First-principles data

Ag4Au3Ga (Immm, no. 71)
functional: r2SCAN
D(EF) with spin-orbit interaction: 0.28 per eV per atom